First-principles data

Cu₃S₄V [P-43m]
functional: revTPSS
formation enthalpy: -0.35 eV/atom

TaAlSeCl4 [C2]
functional: r²SCAN+SOC
formation enthalpy: -1.08 eV/atom

FeInLa₃ [P4mm]
functional: PET-OMat-S (machine-learned potential)
formation enthalpy: -0.20 eV/atom

Al₃In₂P₅ [I-4m2]
functional: GGA-PBEsol
formation enthalpy: -0.41 eV/atom

S₆V₂W [R-3]
functional: vdW-DF
formation enthalpy: -0.96 eV/atom

PtRh4Au4 [I4/mmm]
functional: r²SCAN
formation enthalpy: 0.14 eV/atom

LaN2 [I4/mmm]
functional: HSE
formation enthalpy: -0.74 eV/atom

AgLa₂Mg [Amm2]
functional: r²SCAN
formation enthalpy: -0.12 eV/atom

HfO₆Ti [Pm]
functional: r²SCAN+D3(BJ)
formation enthalpy: -2.46 eV/atom

AlF₆La [Fm-3m]
functional: RPA@r²SCAN
formation enthalpy: -4.01 eV/atom

Ag₃Cu₂Sr [R3m]
functional: MACE-MPA-0 (machine-learned potential)
formation enthalpy: 0.01 eV/atom

BaAu2Al3 [P6/mmm]
functional: PET-OMAD-S (machine-learned potential)
formation enthalpy: -0.49 eV/atom